DFT results

## alpha-quartz BeF₂ (space group #152)
PBEsol results
remark: doubtful
orientationally averaged effective hole mass (harmonic average): 6.371 mₑ

## cubic TlPbI₃ (space group #221)
PBE results
remark: without LO-TO splitting
maximum zone-center phonon frequency (no LO-TO splitting): 70 cm^-1

## cementite (Fe3C) (space group Pnma)
WC results
DOS within ~0.4 eV of EF: 0.841 states/eV per atom
DOS spin polarization near EF: -27.18 %
maximum atom-resolved spin moment: 2.044 μ_B

## cubic Sb (space group #221)
AM05 results
bulk modulus B: 63 GPa
measured: Sb (R-3m): bulk modulus = 38.3 GPa (measurement temperature between 1 and 300 K)

## orthorhombic MgW (space group #65), -2% (010) biaxial strain
r2SCAN results
DOS within ~0.2 eV of EF: 0.508 states/eV per atom

## tetragonal Ag₂Cd (space group #139), +0.75% (001) biaxial strain
PET-OMAD-S (machine-learned potential) results
average volume per atom: 17.7 Å³ per atom

## tetragonal LaCo₂As₂ (space group #139)
PBE results
⟨ρλ⟩ (orientational average): 14.19 10⁻¹⁶ Ω m²
bulk resistivity × MFP, basal plane: 17.06 10⁻¹⁶ Ω m²
product of resistivity and electron mean free path along the c direction: 10.62 10⁻¹⁶ Ω m²

## GeSi5C2 (space group R3m), +1% biaxial strain in the (0001) plane
PET-OMat-S (machine-learned potential) results
strain energy: 1.353 meV per atom
half-trace of the in-plane stress tensor (compression negative): 1.466 GPa